First-principles data

HSE06 on r2SCAN geometries gives an O atom (bonded to 2 In, 1 Ga and 1 Zn; 3.41 Å from the defect) at interstitial H (charge +1; as a hydroxyl; nearest metals Zn at 2.4 Å, Ga at 2.5 Å, In at 2.8 Å, In at 2.9 Å and Zn at 2.9 Å) in a-InGaZnO$_4$ (remark: such values missed their lab check; a learned potential made the glass; includes a lasting rearrangement of the glass) a ¹⁷O quadrupole coupling C_Q (eQV_zz/h) of 2.25 MHz.

CCSD(T)//ωB97X-D3(BJ) gives dissociative electron capture by gaseous AlH(AsH$_3$) to form the AlH⁻ anion and neutral AsH$_3$ (remark: not checked against measurements; the neutral has a lower form) a 0 K thermochemical limit for the reaction of -0.06 eV.

r2SCAN+rVV10 predicts that the ligand transfer F* + Al(CH3)3 → CH3* + AlF(CH3)2, which hands CH3 to a top Si atom (originally bonded to 3 O and 1 F) on am-SiO$_2$ with 4.1 F per nm² of surface (1.45 nm² cell) (remark: one patch of a glass that a learned potential made) has a d(C–Si) of the new bond in the product of 1.83 Å.

r2SCAN+rVV10 predicts that the etch step (*O)(*Si)(*SiH)SiH + H(g) → (*O)(*Si)SiH2 + *SiH• (H• breaking the Si-Si dimer bond; O inserted in one of its back bonds) on H-terminated Si(100)-(2×1), one H per dimer atom (1.18 nm² cell) has a d(Si–H) of the new bond in the product of 1.49 Å.